cubic Ag₃Co (Pm3̄m)
functional: EAM (force field)
Voigt–Reuss–Hill shear modulus: 46.60 GPa
polycrystalline Young's modulus (Hill): 124.5 GPa
highest Γ-point phonon frequency of the simulation cell: 200.4 cm^-1
ΔE_mix vs. Fm3̄m Ag and Fm3̄m Co: 133.6 meV/atom
Poisson's ratio νH in the Hill approximation: 0.336
longitudinal sound speed in the polycrystalline material: 4.305 km s⁻¹

monoclinic Sc₅YN₆ (P2/m)
functional: PET-MAD-S 1.6 (machine-learned potential)
Voigt–Reuss–Hill shear modulus: 155.0 GPa
polycrystalline Young's modulus (Hill): 362.7 GPa
Poisson's ratio νH in the Hill approximation: 0.170
longitudinal sound speed in the polycrystalline material: 9.156 km s⁻¹
transverse sound velocity vt of the polycrystalline aggregate: 5.774 km s⁻¹
Debye temperature from elastic constants: 830.1 K

Pd3PtS4 (Fmmm)
functional: MACE-MPA-0 (machine-learned potential)
Voigt–Reuss–Hill shear modulus: 24.33 GPa
polycrystalline Young's modulus (Hill): 67.66 GPa
highest Γ-point phonon frequency of the simulation cell: 382.5 cm^-1
mixing enthalpy with respect to P42/mmc PtS and P42/mmc PdS: -12.13 meV/atom
Poisson's ratio νH in the Hill approximation: 0.390
longitudinal sound speed in the polycrystalline material: 4.423 km s⁻¹

monoclinic Pb₂Si₄C₅Ge (Cm)
functional: PET-OMAD-S (machine-learned potential)
Voigt–Reuss–Hill shear modulus: 29.05 GPa
polycrystalline Young's modulus (Hill): 75.22 GPa
highest Γ-point phonon frequency of the simulation cell: 979.5 cm^-1
Poisson's ratio νH in the Hill approximation: 0.295
longitudinal sound speed in the polycrystalline material: 4.365 km s⁻¹
transverse sound velocity vt of the polycrystalline aggregate: 2.356 km s⁻¹